{"formula": "gaseous CrMe2", "case": "name: dimethylchromium", "xc": "ωB97X-D3(BJ)", "center-to-ligand Cr-C separation [angstrom]": 2.036, "θ(C–Cr–C) [deg]": 116}